When the gas-phase dissociative ionization e⁻ + TiCp2Cl2 → TiCpCl2⁺ + Cp + 2 e⁻ is calculated with ωB97M-V//ωB97X-D3(BJ) (remark: not checked against measurements), the thermodynamic threshold energy at 0 K is 10.05 eV. We ran ωB97M-V//ωB97X-D3(BJ) on the gas-phase ion-pair formation e⁻ + Hf(MeCp)Me → Hf(MeCp)⁺ + CH3⁻ + e⁻ (remark: not checked against measurements; spin-contaminated; a ground state's spin is unsure) and found that its thermodynamic threshold energy at 0 K is 8.95 eV. When the gas-phase dissociative electron attachment e⁻ + InBr → In⁻ + Br is calculated with PBE0-D3(BJ)//ωB97X-D3(BJ) (remark: not checked against measurements; an atom's spin-orbit lowering may be too small), the thermodynamic threshold energy at 0 K is 3.49 eV. When the gas-phase electron-impact dissociative ionization e + GeH₂(C₂H₄) → GeH(C₂H₄)⁺ + H + 2e is calculated with PBE0-D3(BJ)//ωB97X-D3(BJ) (remark: not checked against measurements), the thermodynamic threshold energy at 0 K is 9.72 eV.